Q: What does HSE06 hybrid DFT give for strontium on the hafnium site next to a hydrogen interstitial (Sr_Hf–H_i) in baddeleyite-type HfO2 (net spin 1 μB at charge 0 and 0 μB at charge -1) (remark: one charge is never the lowest (negative U); the host also self-traps holes; from an extrapolated curve; such barriers missed their lab check, and real ones can be far lower)?
A: The height of the crossing point above the initial-state minimum in the configuration coordinate diagram, hole capture at q = -1 is 0.02 eV and the Marcus barrier for hole capture in charge state -1 is 0.04 eV.